DFT results

Task: estimate the r²SCAN+rVV10 with HSE06 band edges result for the strontium metaniobate (010) [P2_1/c]/cesium lead chloride (110) [Pm-3m] interface.
Answer: valence offset (film less substrate) -2.50 eV and conduction offset (film less substrate) 0.460 eV

Task: estimate the r²SCAN+rVV10 with HSE06 band edges result for R-3m NaHF2(01-12) on P63/mmc WSe2(0001).
Answer: valence offset (film less substrate) -4.78 eV and conduction offset (film less substrate) 3.22 eV

Q: What does r²SCAN+rVV10 give for the silver(001)–tungsten trioxide (001) interface?
A: The spacing is 1.71 Å.

Task: estimate the a dielectric-dependent hybrid + spin-orbit coupling result for the β-Ga2O3/β-In0.5Al1.5O3 heterojunction, pseudomorphic on β-Al0.25Ga1.75O3(001).
Answer: electron barrier from the first layer into the second 0.791 eV, calculated first layer's gap 5.10 eV and calculated second layer's gap 6.13 eV

Q: What does r²SCAN+rVV10 give for Fm-3m Cu(110) on I-42d AgGaSe2(101) (remark: this method failed a lab check: work of separation)?
A: The work of separation is 1.62 J/m².

Task: estimate the r²SCAN+rVV10 result for magnesium heptaboride (001) [Imma] on molybdenum diselenide (0001) [P6_3/mmc].
Answer: work of separation 0.495 J/m², shortest distance across 2.71 Å and interface dipole -0.434 eV

Task: estimate the r2SCAN meta-GGA result for PdIn on InGaAs2(001).
Answer: interface energy 0.994 J/m²

Task: estimate the r²SCAN+rVV10 with HSE06 band edges result for the zinc diselenide (100) [Pa-3]/barium titanate (100) [P4mm] interface.
Answer: valence offset (film less substrate) 1.87 eV and conduction offset (film less substrate) 0.239 eV

Task: estimate the r²SCAN+rVV10 with HSE06 band edges result for lanthanum copper oxysulfide (102) [P4/nmm] with a hafnium tritelluride (001) [P2_1/m] overlayer (remark: this method failed a lab check: a barrier's change between two metals on one substrate).
Answer: electron barrier 2.22 eV and hole barrier 0.639 eV

Q: What does r²SCAN+rVV10 give for Fm-3m Pt(110) on P42/mnm Ti2N(111), fit 3?
A: The work of separation is 5.62 J/m², the shortest distance across is 2.21 Å and the contact potential is 1.07 eV.

Task: estimate the r²SCAN+rVV10 with HSE06 band edges result for P63/m Si3N4(10-10) on Fd-3m Ge(110).
Answer: valence offset (film less substrate) -2.14 eV and conduction offset (film less substrate) 2.98 eV

Task: estimate the r²SCAN+rVV10 with HSE06 band edges result for silicon(100) [Fd-3m] with a trinickel phosphide (100) [I-4] overlayer, fit 2 (remark: this method failed a lab check: a barrier's change between two metals on one substrate).
Answer: electron barrier 0.685 eV and hole barrier 0.430 eV

Q: What does r²SCAN+rVV10 give for P63/mmc Ti2AlN(0001) on F-43m BeSe(110)?
A: The shortest distance across is 2.33 Å and the interface dipole is 0.937 eV.

Q: What does r²SCAN+rVV10 give for ScPt(110) [Pm-3m] on lanthanum oxide (0001) [P-3m1], fit 2 (remark: this method failed a lab check: work of separation)?
A: The work of separation is 1.75 J/m².

Q: What does r²SCAN+rVV10 give for YMg(110) [Pm-3m] on yttrium oxide (110) [Ia-3] (remark: this method failed a lab check: work of separation)?
A: The work of separation is 1.92 J/m².

Q: What does r²SCAN+rVV10 give for V3Sn(100) [Pm-3n] on HZO(001) [P2_1] [ferroelectric hafnia (100)] (remark: this method failed a lab check: work of separation)?
A: The work of separation is 2.50 J/m².

Task: estimate the r²SCAN+rVV10 with HSE06 band edges result for the osmium(0001)–zinc tungstate (010) interface.
Answer: electron barrier 0.524 eV

Task: estimate the r²SCAN+rVV10 result for Hf5Te4(110) [I4/m] on indium monoselenide (0001) [P-6m2] (remark: this method failed a lab check: work of separation).
Answer: work of separation 0.488 J/m²

Q: What does r²SCAN+rVV10 with HSE06 band edges give for the CsCuO(100) [Cmcm]/hafnium oxide (001) [P4_2/nmc] interface?
A: The valence offset (film less substrate) is 3.54 eV and the conduction offset (film less substrate) is -0.578 eV.

Task: estimate the r²SCAN+rVV10 with HSE06 band edges result for the indium fluoride (01-12) [R-3c]/AlInP2(100) [P-4m2] [zincblende (110)] interface.
Answer: valence offset (film less substrate) -4.87 eV and conduction offset (film less substrate) -0.617 eV

Task: estimate the r²SCAN+rVV10 result for niobium nitride (100) [Fm-3m] on SrCaSn(100) [Pnma].
Answer: shortest distance across 2.41 Å and interface dipole 0.890 eV

Q: What does r²SCAN+rVV10 give for strontium sulfide (100) [Fm-3m] on thorium(IV) phosphide (100) [I-43d]?
A: The work of separation is 0.852 J/m², the shortest distance across is 2.78 Å and the interface dipole is -0.528 eV.

Task: estimate the r²SCAN+rVV10 result for monolayer WS2 on NiAl(110).
Answer: unrelaxed work of separation 0.608 J/m², spacing 2.51 Å, work function of the contact 4.81 eV and change of vacuum level on adding the sheet -0.238 eV

Task: estimate the r²SCAN+rVV10 result for hafnium disulfide (0001) [P-3m1] on Rb2HgO2(101) [I4/mmm].
Answer: work of separation 0.264 J/m², shortest distance across 3.17 Å and interface dipole 2.03 eV

Task: estimate the r²SCAN+rVV10 with HSE06 band edges result for the CaMg2As2(0001) [P-3m1]/silicon(111) [Fd-3m] interface, fit 2.
Answer: valence offset (film less substrate) -0.239 eV and conduction offset (film less substrate) 0.488 eV

Task: estimate the r²SCAN+rVV10 result for the ruthenium aluminide (110)–β-gallia-structured alumina(100) interface.
Answer: spacing 2.57 Å

Task: estimate the r²SCAN+rVV10 with HSE06 band edges result for F-43m ZnS(110) on Pm-3m SrTiO3(110), fit 4.
Answer: valence offset (film less substrate) 1.50 eV and conduction offset (film less substrate) 1.57 eV

Task: estimate the r²SCAN+rVV10 with HSE06 band edges result for CaI2 on GaSe.
Answer: electron barrier from the lower sheet into the upper 0.913 eV

Task: estimate the r²SCAN+rVV10 result for NdZn(100) [Pm-3m] on magnesium sulfide (100) [Fm-3m] (remark: this method failed a lab check: work of separation).
Answer: work of separation 1.42 J/m²

Q: What does r²SCAN+rVV10 with HSE06 band edges give for R-3m Sb2Te3(0001) on P-3m1 HfS2(0001)?
A: The valence offset (film less substrate) is 1.51 eV and the conduction offset (film less substrate) is -0.122 eV.

Task: estimate the r²SCAN with HSE06 band edges result for the BaHf–a-Al2O3 interface (remark: a learned potential made the glass; doubtful).
Answer: hole barrier 5.10 eV

Q: What does r²SCAN+rVV10 give for ruthenium aluminide (100) [Pm-3m] on zinc silicon arsenide (100) [I-42d] (remark: this method failed a lab check: work of separation)?
A: The work of separation is 4.05 J/m².